Computed values

formula, theory, remark, result
SiH3Cl* → SiH2Cl* + H* on the Si-terminated (10-11) surface of hexagonal MoSi2, RPBE//rev-vdW-DF2, the saddle is mainly another motion than the bond's breaking; further bonds break past the saddle, "transition-state level on the energy profile, with the gas-phase reactant as zero 0.51 eV"
gas-phase reaction GaH2(vinyl) → GaH3 + C2H2, transition-state theory on CCSD(T)//PBE0-D3(BJ), not checked against measurements, base-10 logarithm of the high-pressure limiting rate constant (in s⁻¹) at 200 °C -9.9; base-10 logarithm of the high-pressure limiting rate constant (in s⁻¹) at 300 °C -5.8; base-10 logarithm of the high-pressure limiting rate constant (in s⁻¹) at 400 °C -3.0